{"compound": "reduced-density amorphous InGaZnO4 (ρ = 4.75 g cm⁻³)", "system": "O atom (bonded to 1 Ga and 3 Zn at 1.85 to 2.18 Å), defect-free, quenched sample 3", "method": "HSE06 on r2SCAN geometries", "remark": "such values missed their lab check; a learned potential made the glass", "¹⁷O quadrupolar coupling constant C_Q [MHz]": -3.28}